Q: What does TPSSh give for Li4HF3 (Pm-3m, No. 221) (-0.75% uniaxial strain along [111])?
A: The calculated minimum direct band gap is 8.370 eV.